r2SCAN meta-GGA run on T-La2CuO4 (I4/mmm) finished: electronic density of states near the Fermi level (within about 0.2 eV) = 0.152 states/eV per atom
rev-vdW-DF2 run on rhombohedral Ge₂BiInTe₅ (R3m) finished: electronic density of states near the Fermi level (within about 0.2 eV) = 0.256 states/eV per atom
WC run on hexagonal LiCdSn (P6₃/mmc) (remark: doubtful) finished: electronic density of states near the Fermi level (within about 0.2 eV) = 0.376 states/eV per atom
DFT (PBEsol) run on rhombohedral Cr₂CN (R-3m), spin-polarized, FM finished: electronic density of states near the Fermi level (within about 0.2 eV) = 0.707 states/eV per atom, average vF = 2.623 10⁵ m/s, near-EF spin polarization = 34.70 %, maximum site-projected spin moment = 1.464 μ_B
DFT (PBEsol) run on hexagonal Au₂AgSn (P-6m2), biaxially strained by +1.6% in the (0001) plane finished: electronic density of states near the Fermi level (within about 0.2 eV) = 0.495 states/eV per atom, average vF = 7.725 10⁵ m/s, strain energy per atom = 2.557 meV atom⁻¹, mean in-plane stress (negative in compression) = 1.148 GPa
DFT (PBEsol) run on tetragonal Fe₃MnPtNi (P4mm), -2.25% (001) biaxial strain, out-of-plane dimension fixed (remark: doubtful) finished: electronic density of states near the Fermi level (within about 0.2 eV) = 0.890 states/eV per atom, near-EF spin polarization = 3.92 %, maximum site-projected spin moment = 2.536 μ_B, strain energy per atom = 20.01 meV atom⁻¹, mean in-plane stress (negative in compression) = -12.80 GPa
PBE+rVV10L run on Ru finished: electronic density of states near the Fermi level (within about 0.2 eV) = 0.798 states/eV per atom, average vF = 6.754 10⁵ m/s
DFT (PBE) run on tetragonal TaVSe₅ (I4mm) finished: electronic density of states near the Fermi level (within about 0.2 eV) = 0.665 states/eV per atom
DFT (PBE) run on monoclinic ordered CrHf₀.₅Zr₀.₅N₂ (P2/m) finished: electronic density of states near the Fermi level (within about 0.2 eV) = 0.231 states/eV per atom, near-EF spin polarization = -81.51 %, maximum site-projected spin moment = 2.192 μ_B
DFT (PBEsol) run on In2BiBr (Imm2), +2.25% biaxial strain in the (001) plane, other dimensions held finished: electronic density of states near the Fermi level (within about 0.2 eV) = 0.340 states/eV per atom, average vF = 6.331 10⁵ m/s, strain energy per atom = 8.947 meV atom⁻¹, mean in-plane stress (negative in compression) = 1.918 GPa
WC run on NbC (Fm-3m), on the lattice of VC finished: electronic density of states near the Fermi level (within about 0.2 eV) = 0.288 states/eV per atom, average vF = 9.549 10⁵ m/s
WC run on L12 PtNi₃ (Pm-3m), at the lattice parameters of MnNi₃ finished: electronic density of states near the Fermi level (within about 0.2 eV) = 1.630 states/eV per atom, near-EF spin polarization = -57.31 %, maximum site-projected spin moment = 0.617 μ_B
DFT-LDA run on Cu4CoNiSn2 (Amm2), +1.2% uniaxial strain along [001] finished: electronic density of states near the Fermi level (within about 0.2 eV) = 0.570 states/eV per atom, strain energy per atom = 0.812 meV atom⁻¹, axial stress under uniaxial loading (tensile positive) = 1.670 GPa
r2SCAN meta-GGA run on rhombohedral In₂NAs (R3m) finished: electronic density of states near the Fermi level (within about 0.2 eV) = 0.174 states/eV per atom, average vF = 3.701 10⁵ m/s
optB88-vdW run on cubic CaLaTa₂O₆ (Fm-3m) finished: electronic density of states near the Fermi level (within about 0.2 eV) = 0.349 states/eV per atom
r2SCAN meta-GGA run on AlCu (P4/mmm), -1% biaxial strain in the (110) plane finished: electronic density of states near the Fermi level (within about 0.2 eV) = 0.279 states/eV per atom, average vF = 9.350 10⁵ m/s, strain energy per atom = 2.310 meV atom⁻¹, mean in-plane stress (negative in compression) = -2.908 GPa
DFT (PBEsol) run on BeCo3O4 (I-42m) (remark: not the ground state; doubtful) finished: electronic density of states near the Fermi level (within about 0.2 eV) = 0.780 states/eV per atom, near-EF spin polarization = -6.46 %, maximum site-projected spin moment = 2.076 μ_B
rev-vdW-DF2 run on monoclinic SnWSe₄ (P2/m), at 2 gigapascals finished: electronic density of states near the Fermi level (within about 0.2 eV) = 0.394 states/eV per atom
DFT (PBEsol) run on delta-HfN, biaxially strained by -1.5% in the (001) plane finished: electronic density of states near the Fermi level (within about 0.2 eV) = 0.293 states/eV per atom, average vF = 11.09 10⁵ m/s, strain energy per atom = 12.49 meV atom⁻¹, mean in-plane stress (negative in compression) = -12.10 GPa
DFT (PBE) run on L10 AuCu, biaxially strained by -2% in the (001) plane finished: electronic density of states near the Fermi level (within about 0.2 eV) = 0.312 states/eV per atom, average vF = 10.61 10⁵ m/s
DFT-LDA run on trigonal Ag₂InSn (P3m1), biaxially strained by +2% in the (0001) plane (remark: doubtful) finished: electronic density of states near the Fermi level (within about 0.2 eV) = 0.344 states/eV per atom
BLYP run on tetragonal FeCo₃PtNi₃ (P4mm), under uniaxial strain of +2% in the [001] direction, other dimensions fixed finished: electronic density of states near the Fermi level (within about 0.2 eV) = 1.059 states/eV per atom, near-EF spin polarization = -67.15 %, maximum site-projected spin moment = 2.758 μ_B
DFT (PBEsol) run on LaRh3B2 (P6/mmm) finished: electronic density of states near the Fermi level (within about 0.2 eV) = 0.546 states/eV per atom
DFT (PBEsol) run on hexagonal WReS₂Se₂ (P-6m2) finished: electronic density of states near the Fermi level (within about 0.2 eV) = 0.372 states/eV per atom